1. α-cristobalite SiO2(101) with 4.9 single silanols per nm², surface O atom (bonded to H and Si, and to Hf of the adsorbate; level with the adsorbate-free surface's top heavy atom) beside the adsorbed product of the step O-HfCl3* + AcOH → O-HfCl2(OAc)* + HCl (earlier: HfCl4 binds at O-H and loses Cl as HCl), coverage 0.61 per nm²: HSE06 ΔSCF on r2SCAN+rVV10 geometries (remark: its lab check passed, but had no case like this; the product may have lower forms) EB(O 1s) (adsorbate-free surface E_vac = 0, calibrated to one experimental line) 539.53 eV, ΔBE(O 1s) vs. the substrate peak 1.58 eV
2. hydroxylated monoclinic HfO2(-111), with 2.3 terminal OH, 2.3 bridging OH and 2.3 H2O per nm², surface O atom (bonded to 3 Hf, and to Ti of the adsorbate; 1.5 Å below the adsorbate-free surface's top heavy atom) beside the adsorbed product of the step O-H* + Ti(OiPr)4 → O-Ti(OiPr)3* + iPrOH, coverage 0.76 per nm²: PBEsol ΔSCF on r2SCAN+rVV10 geometries (remark: its lab check passed, but had no case like this; the product may have lower forms) EB(O 1s) (adsorbate-free surface E_vac = 0, calibrated to one experimental line) 534.86 eV, ΔBE(O 1s) vs. the substrate peak -0.03 eV